First-principles data

When a surface Zn atom (bonded to 4 O, and to O of the adsorbate; 1.1 Å below the adsorbate-free surface's top heavy atom) beside the adsorbed product of the step OH* + H2O2 → OOH* + H2O on hydroxylated (0001) surface of wurtzite ZnO with 5.6 bridging OH groups per nm² (coverage = 0.92/nm2) is calculated with PBEsol ΔSCF on r²SCAN+rVV10 geometries (remark: the slab has an unscreened polarization field; the slab's own field lowers the top's lines by roughly 0.2 eV against the substrate's; the product may have lower forms), the core-level Zn 2p3/2 binding-energy shift (relative to the substrate's own line) is 0.19 eV.